Computed values

[DD-RSH-CAM] Al7BN8 (space group Cm), substitutional Zn impurity at the B site, ordered alloy (remark: a charge may not be stable; a lower state may be missing; the carriers may be the host's own; a further charge may be stable; this method missed its lab check): lower limit of the stable charge states = -3 e
[LAK ΔSCF on r²SCAN geometries] sandwich of non-crystalline SiO2 between TaN(001) slabs (oxygen content raised by 4.0 atoms per nm²), O atom (bonded to 2 Si at 1.64 to 1.66 Å with an angle of 134°; 5.3 Å into the amorphous SiO2 from the electrode's outer plane) in a stack (remark: atoms' shifts narrowly missed their lab check; one small model of the interface; the oxide's binding energies are probably too high): O 1s binding energy relative to the Fermi level, calibrated to one measured line = 532.61 eV
[PBE0-D3(BJ)//ωB97X-D3(BJ)] the gas-phase ion-pair formation e⁻ + MgClBr → MgCl⁺ + Br⁻ + e⁻ (remark: not checked against measurements): thermochemical threshold E_th(0 K) = 8.57 eV
[r²SCAN + Boltzmann transport with a constant mean free path] YRh2Ge2 (space group I4/mmm), relaxed using the r2SCAN functional (remark: this method missed its lab check; a component's sign depends on the scattering that is assumed): ordinary low-field Hall coefficient R_H for B ∥ a at 295 K (negative for electrons) = 4.61 ×10⁻¹⁰ m³/C, ordinary Hall resistivity per unit field ρ_H/B at 295 K for weak B along c (negative for electron-like conduction) = -1.70 ×10⁻¹⁰ m³/C, directional mean of the ordinary Hall coefficient for ω_cτ ≪ 1 at 295 K (R_H < 0 for electrons) = 2.51 ×10⁻¹⁰ m³/C
[rev-vdW-DF2] dissociation of adsorbed CH2CHCHCH2 into CH2CHCHCH* and H* on Al-terminated θ-CuAl2(001): breaking C-H bond distance at the TS = 1.87 Å, imaginary frequency of the transition state (magnitude, rigid slab) = 532 cm^-1, net charge on the adsorbate at the saddle point (Bader partitioning) = -2.73 e, ZPE(TS) − ZPE(reactant state) = -0.18 eV
[r²SCAN+rVV10] a shorted capacitor of wurtzite ZnO (0001) between N-ended TaN(111) electrodes, 8 cation planes thick, rock-salt TaN strained to fit the film, abrupt single-domain model, at the interface that the polarization points away from (remark: not checked against measurements; an electrode reconstructed): interlayer spacing between the last cation layer of the film and the first electrode layer = 2.58 Å, electrode rumpling (first atomic layer) = 0.00 Å, net Bader charge on the half of the electrode adjacent to the interface = 2.12 e/nm², average Bader charge per O atom in the film's outermost O layer = -1.27 e, largest outward offset of the film's O from its terminal cation layer = 0.66 Å
[LDA] t-HfO2 (space group P42/nmc) with 6.25% Al on cation sites, 1.56% compensating V_O and 1.56% uncompensated V_O, each per O site, cell and ions relaxed to zero stress, single Hf30Al2O62 SQS cell (remark: not checked against measurements; the tetragonal cell is distorted, and is tetragonal only on average): short lattice constant of the pseudocubic cell = 5.001 Å, intermediate-length cell edge in the pseudocubic setting = 5.004 Å, pseudocubic long-axis length = 5.092 Å
[r²SCAN+rVV10] dried a-SiO2 with strained, exposed Si sites and 1.4 free OH/nm², full inhibitor layer of aniline (bound by aniline → C6H6N* + H*, opening a bond of the surface), in-plane cell area 1.45 nm², areal density of 1.4 molecules/nm² (remark: this method missed its lab check on layers' densities and losses; one more molecule would fit; one patch of a glass that a learned potential made; sensitive to the site; the layer with a gap isn't in its best packing; the slab has a lower form): reaction energy for re-adsorption of the most weakly bound molecule = -3.02 eV
[scalar-relativistic r²SCAN] an isolated pair of neutral La and Hg atoms, lowest electronic state found: HOMO eigenvalue at an interatomic distance of 0.4 Å = -5.03 eV, HOMO eigenvalue at an interatomic distance of 0.45 Å = -3.83 eV, HOMO eigenvalue at an interatomic distance of 0.5 Å = -3.61 eV, HOMO eigenvalue at an interatomic distance of 0.6 Å = -5.24 eV, HOMO eigenvalue at an interatomic distance of 0.7 Å = -2.36 eV, HOMO eigenvalue at an interatomic distance of 0.8 Å = -3.21 eV
[r²SCAN-D4/SMD//B3LYP-D4 with no outer waters] aqueous conversion of [SrCl(H2O)7]⁺ (square antiprismatic, singlet) to [SrCl(H2O)6]⁺ (pentagonal bipyramidal, singlet), reaction balanced with liquid water (remark: not checked against measurements): standard Gibbs energy change (ΔG°, 25 °C) = 2.6 kJ mol⁻¹
[r²SCAN on r²SCAN+rVV10 geometries] freestanding Hf0.5Zr0.5O2 membrane with (101) faces and 6 cation layers, derived from the tetragonal P42/nmc polymorph, indexed on a 3.6 × 3.6 × 5.2 Å cell, Hf and Zr in alternate planes, bare, doped with 1 Ge for Hf per 45 Å² cell, dopants in the outermost cation layer (remark: not checked against measurements): energy to incorporate germanium from rutile-structured GeO2 while expelling monoclinic HfO2 = 0.150 eV per Ge, doping-induced change in the vacuum level difference (dopant-side surface minus opposite surface) = -0.01 eV
[ωB97M-V//ωB97X-D3(BJ)] the gas-phase dissociation NiCpF⁻ → NiCp⁻ + F (remark: not checked against measurements; the double hybrid and the other functionals disagree; a ground state's spin is unsure): E_diss at 0 K = 5.73 eV
[CCSD(T)//ωB97X-D3(BJ)] the gas-phase dissociation VS → V + S (remark: not checked against measurements; some of this molecule's thresholds have a large triples correction; a ground state's spin is unsure): 0 K bond dissociation energy = 4.34 eV
[PBE0-D3(BJ)] gaseous SiH3Br: r(Si–H) = 1.48 Å, r(Si–Br) = 2.22 Å
[r²SCAN] Ta (tantalum) (space group Im-3m), pure shear stress on the (112) plane in the [-1-11] direction: shear-induced dilatation at 1.4% shear strain = 0.0 %, shear-induced dilatation at 3.5% shear strain = 0.0 %, shear-induced dilatation at 7% shear strain = 0.2 %, shear-induced dilatation at 10.5% shear strain = 0.3 %, shear-induced dilatation at 14% shear strain = 0.5 %
[ωB97M-V/SMD//B3LYP-D4] second intermediate in the aqueous oxidation of the Ge-Si bond of Ge(SiH3)2(OH)-SiH3 (a cluster model of SiGe) by H2O2, 3 further explicit waters, etchant at 1 mol/L, multistep oxidation; at this point: with the bond broken and nothing in its place: IAO atomic charge at the Ge centre = -0.09 e, IAO charge on the leaving Si = 1.00 e
[LAK on r²SCAN geometries] amorphous phase of InGaZnO4 (3 K/ps quench), Ga atom (bonded to 4 O; 2.74 Å from the defect) at an O vacancy holding two H (charge +2; as one H on metal and a hydroxyl; the missing O was bonded to 2 In, 1 Ga and 1 Zn; nearest metals Ga at 1.9 Å, Zn at 2.1 Å, In at 2.3 Å, In at 2.5 Å and Zn at 3.3 Å) (remark: such values missed their lab check; a learned potential made the glass): ⁷¹Ga quadrupolar coupling constant C_Q = 14.8 MHz
[LAK on r²SCAN geometries] amorphous mixed oxide of indium, gallium and zinc in the atomic proportions 5:1:3, In atom (bonded to 6 O at 2.04 to 2.48 Å), pristine, quenched model 4 (remark: such values missed their lab check, which had only other elements; a learned potential made the glass; the sign means little, as η is near 1): ¹¹⁵In quadrupolar coupling constant C_Q = -331 MHz
[HSE06 + one-dimensional multiphonon theory] α-alumina, Ir interstitial, spin-polarized, total moment 0 μB at charge state +3 and 1 μB at charge state +2, not the lowest-energy structure but a metastable one at charge state +2 (remark: the same atoms are lower as another defect; the carrier changes its orbital on the way; from an extrapolated curve; other routes probably dominate; such values missed their lab check badly, and real capture can be far faster): σ_n (direct multiphonon, 300 K, q = +3) = 5.6e-16 cm², σ_n (direct multiphonon, 150 K, q = +3) = 6e-16 cm², σ_n (direct multiphonon, 450 K, q = +3) = 9.3e-16 cm², nonradiative electron capture coefficient at 300 K, direct multiphonon emission, for a center initially in charge state +3 = 1.1e-08 cm³/s, activation energy of the electron capture cross-section near 300 K, charge state +3 = 0.02 eV
[r²SCAN+rVV10] otherwise H-covered Ge(110), reaction PH2C(CH3)3(g) → PHC(CH3)3* + H* (dissociative adsorption) at two bonded surface atoms (bare Ge and bare Ge), 1.36 nm² cell: zero-point correction to E_a from the adsorbed state = -0.12 eV, zero-point correction to E_TS, with the separated reactants as the zero of energy = -0.08 eV, zero-point energy correction to the adsorption energy before reaction = 0.04 eV, zero-point vibrational contribution to the energy of reaction, with the separated reactants as the zero of energy and the product as the final state = -0.01 eV
[a mean-field microkinetic model on rev-vdW-DF2 (worse than guessing on published processes)] thermal ALD of Rh on Rh(111) from RhCp(CO)2, then O3, then H2, doses: 10 Pa for 2 s then 100 Pa for 10 s then 100 Pa for 10 s, with 5 s purges (remark: this model missed its lab check; the model has no sink for the precursor's carbon, so any that stays limits growth; self-limited growth): net per-cycle Rh growth at 100 °C = 2.7 atoms/nm², net per-cycle Rh growth at 200 °C = 11 atoms/nm², net per-cycle Rh growth at 300 °C = 7.4 atoms/nm², net per-cycle Rh growth at 400 °C = 4.4 atoms/nm²
[PBE0-D3(BJ)//ωB97X-D3(BJ)] dissociation of gaseous Ru(CO)4 into Ru(CO)3 and CO (remark: not checked against measurements): 0 K bond dissociation energy = 1.82 eV
[RPBE//rev-vdW-DF2] adlayer of PtCp on Pt(111), periodic surface cell of 1.29 square nanometres (remark: not checked against measurements; lies above a mixture of thinner and denser layers in rev-vdW-DF2): integral formation energy per adsorbate at 1.6 nm⁻², Pt(s)/CH4(g)/H2(g) references = 6.34 eV, integral formation energy per adsorbate at 2.3 nm⁻², Pt(s)/CH4(g)/H2(g) references = 7.00 eV, integral formation energy per adsorbate at 3.9 nm⁻², Pt(s)/CH4(g)/H2(g) references = 7.38 eV
[r²SCAN] amorphous In-Ga-Zn oxide (In:Ga:Zn = 1:3:6), Zn atom (bonded to 4 O; 3.48 Å from the defect) at an O vacancy (charge +2; the missing O was bonded to 1 In, 2 Ga and 1 Zn; nearest metals Zn at 2.3 Å, In at 2.6 Å, Ga at 2.8 Å, Ga at 2.9 Å and Ga at 3.1 Å) (remark: such values missed their lab check; a learned potential made the glass): nuclear quadrupole coupling constant C_Q of ⁶⁷Zn = 40.2 MHz, quadrupolar asymmetry = 0.45